Simulation summary

RPBE//rev-vdW-DF2 run on CH(ads) on (Al,Co)-terminated CoAl(110) with CO(ads) already present at 4.4 nm⁻², 0.91 nm² cell (remark: the same calculation in rev-vdW-DF2 missed its lab check on clean surfaces) finished: formation energy (against CH4(g) and H2(g)) = 1.55 eV, change in adsorption energy from the clean surface (positive if weaker) = 0.31 eV
r2SCAN+rVV10//rev-vdW-DF2 run on adsorbed NH2NH on Ir(211) with preadsorbed NH at 9.1 per nm², 1.09 nm² cell (remark: the same calculation in rev-vdW-DF2 missed its lab check on clean surfaces; the layer rearranges into a higher form than its reference, and a lower one may exist) finished: formation energy (against NH3(g) and H2(g)) = 1.31 eV, change in adsorption energy from the clean surface (positive if weaker) = 1.32 eV
RPBE//rev-vdW-DF2 run on N(ads) on Ru(0001) with an existing C2H5 coverage of 4.9 nm⁻², 1.02 nm² cell (remark: the same calculation in rev-vdW-DF2 missed its lab check on clean surfaces; the layer has a lower arrangement that the search missed; the search may have missed a lower arrangement of the layer) finished: formation energy (against NH3(g) and H2(g)) = 0.25 eV, change in adsorption energy from the clean surface (positive if weaker) = 0.19 eV
rev-vdW-DF2 run on SiH2CH3/CoSi2(111) (Si-terminated) with 3.4 EtCp/nm² preadsorbed, 1.49 nm² cell (remark: this method missed its lab check on clean surfaces; the layer has a lower arrangement that the search missed) finished: formation energy (against CH4(g), SiH4(g) and H2(g)) = -0.22 eV
HISS run on V_Ge near the GeO2/Ge(001) interface, 7.9 Å into the Ge from interface 1, at a site bonded to 4 Ge, Fermi level at the VBM of Ge, against Ge (remark: one site in one model; not checked against measurements) finished: formation energy (charge 0) = 3.77 eV
r2SCAN+rVV10 run on interstitial oxygen close to the interface of a-HfO2 on 1L MoS2, 3.7 Å into the amorphous HfO2 from interface 2, bonded to 1 Hf + 1 O at charge +1, bonded to 3 Hf at charge -2, Fermi level at the VBM of monolayer MoS2, against O2 molecules (remark: one site in one model; its depth differs with its charge; not checked against measurements) finished: formation energy (charge +1) = 1.10 eV, formation energy (charge -2) = 2.37 eV
r2SCAN run on interstitial H near the interface of Si2N2O on Si(001), 1.3 Å into the Si from interface 2, bonded to 2 Si at charge +1, bonded to 1 Si at charge -1, Fermi level at the VBM of Si, against H2 molecules (remark: one site in one model; not checked against measurements) finished: formation energy (charge +1) = 0.42 eV, formation energy (charge 0) = 1.01 eV, formation energy (charge -1) = 1.30 eV
optB88-vdW//rev-vdW-DF2 run on CH2C(N)NC adsorbed on Al/Ru-terminated RuAl(110) (remark: the same calculation in rev-vdW-DF2 missed its lab check) finished: formation energy (against CH4(g), NH3(g) and H2(g)) = 4.05 eV
optB88-vdW//rev-vdW-DF2 run on SiH3 adsorbed on Rh(211) precovered with 5.6 Cl per nm², 1.07 nm² cell (remark: the same calculation in rev-vdW-DF2 missed its lab check on clean surfaces; an adsorbed state may be short-lived) finished: formation energy (against SiH4(g) and H2(g)) = -1.77 eV
HISS run on interstitial F near the interface of amorphous Al2O3 on amorphous InGaZn4O7, 3.7 Å into the amorphous Al2O3 from interface 1, bonded to 1 Al at charge +1, bonded to 2 Al at charge -1, Fermi level at the VBM of amorphous InGaZn4O7, against F2 molecules (remark: one site in one model; not checked against measurements) finished: formation energy (charge 0) = -0.96 eV, formation energy (charge -1) = 0.07 eV
HISS run on Al on Zr's site near the interface of amorphous ZrO2 on amorphous Al2O3, 1.3 Å into the amorphous ZrO2 from interface 1, at a site bonded to 7 O, Fermi level at the VBM of amorphous ZrO2, against fcc Al and hcp Zr (remark: one site in one model; a hybrid's energy for a metal is a doubtful reference; not checked against measurements) finished: formation energy (charge -1) = 6.18 eV
r2SCAN run on O_i close to the Si(001)–Al2O3 boundary, 0.6 Å into the Si from interface 2, the lower (001) face of Si against Al2O3, bonded to 2 Si at charge 0, bonded to 2 Al at charge -2, Fermi level at the VBM of Si, against O2 molecules (remark: one site in one model; not converged with the cell's size; its depth differs with its charge; not checked against measurements) finished: formation energy (charge -2) = -1.62 eV
RPBE//rev-vdW-DF2 run on adsorbed SiH2Cl on Si-terminated TaSi2(10-12) carrying 9.2 pre-adsorbed Cl per nm², 1.53 nm² cell (remark: the same calculation in rev-vdW-DF2 missed its lab check on clean surfaces; the surface itself rearranges; the layer rearranges into a higher form than its reference, and a lower one may exist; the layer has a lower arrangement that the search missed; may include a further rebuilding of the surface; the layer is metastable) finished: formation energy (against SiH4(g), HCl(g) and H2(g)) = 0.77 eV, change in adsorption energy from the clean surface (positive if weaker) = 1.77 eV
optB88-vdW//rev-vdW-DF2 run on SiH2Cl adsorbed on Ni/Si-terminated NiSi(111) precovered with 1.3 iPr-amd per nm², 1.54 nm² cell, iPr-amd: N,N'-diisopropylacetamidinate (remark: the same calculation in rev-vdW-DF2 missed its lab check on clean surfaces) finished: formation energy (against SiH4(g), HCl(g) and H2(g)) = -1.78 eV
HISS run on N_O defect near the interface between amorphous HfO2 and the amorphous InGaZn4O7 beneath it, 0.8 Å into the amorphous InGaZn4O7 from interface 2, at a site bonded to 1 Hf + 1 In + 2 Zn, Fermi level at the VBM of amorphous InGaZn4O7, against N2 molecules and O2 molecules (remark: one site in one model; includes a wider rearrangement of the stack; not converged with the cell's size; not checked against measurements) finished: formation energy (charge +4) = -6.31 eV, formation energy (charge +3) = -3.18 eV, formation energy (charge +2) = -0.83 eV
RPBE//rev-vdW-DF2 run on MoBr on the (110) surface of molybdenum precovered with 6.2 bromine atoms per nm², 1.12 nm² cell (remark: the same calculation in rev-vdW-DF2 missed its lab check on clean surfaces; an adsorbed state may be short-lived) finished: formation energy (against Mo(s), HBr(g) and H2(g)) = 0.27 eV, change in adsorption energy from the clean surface (positive if weaker) = 0.91 eV
HSE06 run on interstitial H near the polar-face SiO2/4H-SiC interfaces, model 3, 2.0 Å into the amorphous SiO2 from interface 2, the C face, (000-1), of 4H-SiC against SiO2, bonded to 1 C at charge +1, bonded to 1 C at charge -1, Fermi level at the VBM of 4H-SiC, against H2 molecules (remark: one site in one model; its depth differs with its charge; not checked against measurements) finished: formation energy (charge +1) = -0.62 eV
HSE06 run on N_O defect near the interface between amorphous Al2O3 and the amorphous InGaZnO4 beneath it, 5.2 Å into the amorphous Al2O3 from interface 2, at a site bonded to 3 Al, Fermi level at the VBM of amorphous InGaZnO4, against N2 molecules and O2 molecules (remark: one site in one model; a nearby site is lower; a lower state of another sort isn't counted; includes a wider rearrangement of the stack; not converged with the cell's size; an unsure charge correction; not checked against measurements) finished: formation energy (charge +4) = -3.51 eV
HISS run on O vacancy near the interface of HfO2/SiO2 on Si(001), 1.8 Å into the amorphous HfO2 from interface 3, the second interface of SiO2 with HfO2, at a site bonded to 3 Hf, Fermi level at the VBM of Si, against O2 molecules (remark: one site in one model; not checked against measurements) finished: formation energy (charge +1) = 5.62 eV, formation energy (charge 0) = 7.00 eV
HISS run on Ga vacancy near the HfO2/GaN(0001) interface, 1.6 Å into the GaN from interface 2, the N face, (000-1), of GaN against HfO2, at a site bonded to 4 N, Fermi level at the VBM of GaN, against α-Ga (remark: one site in one model; includes a wider rearrangement of the stack; not converged with the cell's size; a hybrid's energy for a metal is a doubtful reference; not checked against measurements) finished: formation energy (charge -3) = 12.08 eV
HSE06 run on N_O defect near the interface between amorphous SiO2 and the amorphous InGaZnO4 beneath it, 2.5 Å into the amorphous InGaZnO4 from interface 1, at a site bonded to 1 Ga + 1 In + 1 Zn, Fermi level at the VBM of amorphous InGaZnO4, against N2 molecules and O2 molecules (remark: one site in one model; includes a wider rearrangement of the stack; not converged with the cell's size; an unsure charge correction; its depth differs with its charge; not checked against measurements) finished: formation energy (charge +5) = -4.30 eV
rev-vdW-DF2 run on atomic H adsorbed on Ni-terminated δ-Ni2Si(100) (axes b < a < c) precovered with 11.5 H per nm², 1.05 nm² cell (remark: this method missed its lab check on clean surfaces) finished: formation energy (against H2(g)) = 0.08 eV, change in adsorption energy from the clean surface (positive if weaker) = 0.36 eV
RPBE//rev-vdW-DF2 run on Al(CH3CH(CH2)CH3)3I adsorbed on Al/Cu-terminated η2-CuAl(001) (axes b < c < a) (remark: the same calculation in rev-vdW-DF2 missed its lab check) finished: formation energy (against Al(s), CH4(g), HI(g) and H2(g)) = 8.40 eV
optB88-vdW//rev-vdW-DF2 run on atomic O adsorbed on Si-terminated Mo3Si(110) precovered with 3.0 CO per nm², 1.35 nm² cell (remark: the same calculation in rev-vdW-DF2 missed its lab check on clean surfaces) finished: formation energy (against H2O(g) and H2(g)) = -0.86 eV, change in adsorption energy from the clean surface (positive if weaker) = -0.09 eV
PBEsol on r2SCAN geometries run on TiSi2 (Cmcm), neutral Ti vacancy (remark: not checked against measurements) finished: formation energy (against bulk Ti) = 2.94 eV
HSE06 run on an O vacancy near the interface of amorphous ZrO2 on amorphous SiO2, 5.6 Å into the amorphous SiO2 from interface 2, at a site bonded to 2 Si, Fermi level at the VBM of amorphous ZrO2, against O2 molecules (remark: one site in one model; not checked against measurements) finished: formation energy (charge 0) = 4.83 eV
HSE06 run on vacant Ge site near the interface between a pseudomorphic Si0.5Ge0.5 layer and its Si(001) substrate, 7.7 Å into the Si0.5Ge0.5 from interface 1, at a site bonded to 3 Ge + 1 Si, Fermi level at the VBM of Si0.5Ge0.5, against Ge (remark: one site in one model; not checked against measurements) finished: formation energy (charge +1) = 3.34 eV
HISS run on O_i defect in amorphous In-Ga oxide, cation ratio In:Ga = 2:1, at a site where it rests at charge 0 as a peroxide ion, with O bonded to Ga at 1.92 Å, In at 2.18 Å, and O bonded to In at 2.15 Å, In at 2.26 Å, Fermi level at the conduction band minimum, against ½O2 (remark: a learned potential made the glass; not checked against measurements, and a related check on crystals missed; a single hole may be bound too weakly; one site in one model) finished: formation energy (charge -1) = 0.11 eV
optB88-vdW//rev-vdW-DF2 run on Ni(111) with adsorbed SiC(CH3)(NCH3)2 (remark: the same calculation in rev-vdW-DF2 missed its lab check; some starts fell apart, so it may be short-lived) finished: formation energy (against CH4(g), NH3(g), SiH4(g) and H2(g)) = 3.92 eV
HISS run on C on Si's site near the interface of pseudomorphic Si0.75Ge0.25 on Si(001), 2.1 Å into the Si0.75Ge0.25 from interface 1, at a site bonded to 4 Si, Fermi level at the VBM of Si0.75Ge0.25, against graphite and Si (remark: one site in one model; not checked against measurements) finished: formation energy (charge 0) = 1.82 eV
rev-vdW-DF2 run on N(CH3)2 adsorbed on Al-terminated γ-TiAl(110) precovered with 8.8 C per nm², 1.37 nm² cell (remark: this method missed its lab check on clean surfaces; the surface itself rearranges; the layer rearranges into a lower form than its reference; an adsorbed state may be short-lived; may include a further rebuilding of the surface; the layer is metastable) finished: formation energy (against CH4(g), NH3(g) and H2(g)) = -0.02 eV, change in adsorption energy from the clean surface (positive if weaker) = -0.94 eV
r2SCAN run on F_O in a-InGaZnO4, at an O site originally bonded to In at 2.05 Å, In at 2.06 Å, In at 2.12 Å, Fermi level at the conduction band minimum, against ½F2 and ½O2 (remark: a learned potential made the glass; not checked against measurements; one site in one model; in a larger cell the conduction band may take its electrons; includes a lasting rearrangement of the glass) finished: formation energy (charge -1) = 1.34 eV